Simulation summary

Compound	Symmetry	Case	Method	Remark	Result
ordered GaAs₀.₂₅P₀.₂₅Sb₀.₅	#6	Si_P center, 1 in 4	MACE-MPA-0+D3(BJ) (machine-learned potential)	-	substitution energy 1.0 eV
ordered Al₀.₅Ga₀.₅N(101̄0) slab	#166	5.1 Å film	HSE03	-	ionization potential 4.2 eV
Ga5P2As3	R3m	-	PBE	-	energy of formation -0.4 eV per atom
CsBiF6	R-3	(11-20) surface, 8.2 Å film	r²SCAN+rVV10	doubtful: it includes the strain energy of another functional's geometry	surface energy 0.2 J/m²